First-principles data

| Compound | Symmetry | Case | Functional | Result | experiment |
|---|---|---|---|---|---|
| cubic BaCl₂ | - | no spin | r2SCAN meta-GGA | density 3.50 g/cm³; cohesive energy 4.50 eV/atom | BaCl2 (Pnma): density = 3.9 g/cm³ (given as relative density), cohesive energy = 305.5 kcal/mol (experimental atomization energy per formula unit) |
| Ba2BiSbO6 | R-3 | - | DFT (PBE) | density 7.21 g/cm³; energy above competing phases -28 meV/atom; cohesive energy 4.78 eV/atom | - |
| Be₄SrBaAs₄ | P4/mmm | - | r2SCAN meta-GGA | density 4.86 g/cm³; energy above competing phases -5 meV/atom; cohesive energy 3.81 eV/atom | - |
| ScAc₃Te₆ | R3̄c | - | r2SCAN+D4 | density 7.18 g/cm³; energy above competing phases 70 meV/atom | - |
| Hg₃Cs₂Te₂O₁₀ | C2/m | - | r2SCAN meta-GGA | density 6.36 g/cm³; energy above competing phases 57 meV/atom; cohesive energy 3.09 eV/atom | - |
| FeRbO₂ | P4₁2₁2 | - | r2SCAN+U | density 4.15 g/cm³ | - |
| Co₄CaCsP₄ | P4/mmm | - | r2SCAN meta-GGA | density 5.02 g/cm³; energy above competing phases 22 meV/atom; cohesive energy 4.21 eV/atom; states at Fermi level 0.45 per eV per atom | - |
| ZrPbF₈ | P4̄ | - | r2SCAN meta-GGA | density 6.64 g/cm³; cohesive energy 4.54 eV/atom | - |
| Mn₅K₂S₆ | F222 | - | r2SCAN meta-GGA | density 2.82 g/cm³; energy above competing phases 37 meV/atom; cohesive energy 3.94 eV/atom | - |
| PtIr₂Ni₃Ta₂ | Pm | - | r2SCAN meta-GGA | density 16.96 g/cm³; cohesive energy 6.78 eV/atom; states at Fermi level 0.368 per eV per atom | - |
| Sn₂InKS₆ | Cm | - | r2SCAN+rVV10 | density 3.53 g/cm³; energy above competing phases 1 meV/atom; cohesive energy 3.69 eV/atom | Sn2InKS6 (trigonal): density = 3.498 g/cm³ (calculated from X-ray cell) |
| RbNaTa2O6 | P4/mmm | - | r2SCAN meta-GGA | density 7.42 g/cm³; energy above competing phases 24 meV/atom; cohesive energy 6.33 eV/atom | - |
| CsCuCl3 | P6122 | - | r2SCAN+rVV10 | density 3.80 g/cm³; cohesive energy 3.25 eV/atom | - |
| Ni₂La₂CsSe₂ | R3̄m | - | r2SCAN+rVV10 | density 5.88 g/cm³; energy above competing phases 140 meV/atom; cohesive energy 4.70 eV/atom; states at Fermi level 0.39 per eV per atom | - |
| ScIr2B2 | Fddd | - | r2SCAN meta-GGA | density 10.86 g/cm³; cohesive energy 6.85 eV/atom; states at Fermi level 0.507 per eV per atom | - |
| Cu₃LaBa₃O₈ | I4mm | - | r2SCAN meta-GGA | density 6.25 g/cm³; energy above competing phases 51 meV/atom; cohesive energy 5.05 eV/atom; states at Fermi level 0.34 per eV per atom | - |
| ReMo₂MnLiO₁₁ | P3 | - | r2SCAN+U | density 3.05 g/cm³; energy above competing phases 42 meV/atom | - |
| La₄O₆F₂ | Cmm2 | - | r2SCAN meta-GGA | density 5.72 g/cm³; cohesive energy 6.43 eV/atom | - |
| FeTe | Cmme | - | r2SCAN+rVV10 | density 6.06 g/cm³; energy above competing phases -25 meV/atom; cohesive energy 3.82 eV/atom | FeTe (P4/nmm): cohesive energy = 650 kJ/mol (heats of formation); FeTe (tetragonal, P4/nmm): density = 6.8 g/cm³ (298 K) |
| PH₃ | P2₁3 | - | r2SCAN+D4 | density 1.02 g/cm³; energy above competing phases -19 meV/atom | PH3 (phase not stated): density = 0.896 g/cm³ (103 K) |
| GaLi₃Rb₂O₄ | Ibam | - | r2SCAN meta-GGA | density 4.00 g/cm³; energy above competing phases -33 meV/atom; cohesive energy 3.98 eV/atom | - |
| Li2PtTe | F-43m | - | r2SCAN+rVV10 | density 8.64 g/cm³; energy above competing phases 247 meV/atom; cohesive energy 3.63 eV/atom; states at Fermi level 0.10 per eV per atom | - |
| GdCoIr2B2 | Cmmm | - | r2SCAN meta-GGA | density 13.74 g/cm³; energy above competing phases 44 meV/atom; cohesive energy 6.54 eV/atom; states at Fermi level 0.22 per eV per atom | - |
| PrLuSe3 | Cmcm | - | r2SCAN+rVV10 | density 7.02 g/cm³; energy above competing phases -8 meV/atom | - |